| compound | case | theory | remark | harmonic band position averaged over modes with intensities as weights [cm⁻¹] |
|---|---|---|---|---|
| amorphous SiO2 surface carrying 4.1 × 10¹⁴ OH/cm² | band of the antisymmetric C-H stretch of CH3 bonded to N (the higher in wavenumber of 2 such; 2 modes per cell) at the reacting site before the step O-H* + (O)2Hf(C5H5)(NMe2)* → (O)3Hf(C5H5)* + HNMe2 (earlier: HfCp(NMe2)3 binds at O-H and loses NMe2 as HNMe2, then the grafted group loses NMe2 as HNMe2 to another O-H), A_cell = 1.5 nm² | rev-vdW-DF2 | such values missed their lab check in r2SCAN+rVV10; one small patch, and a learned potential made the glass | 2987 |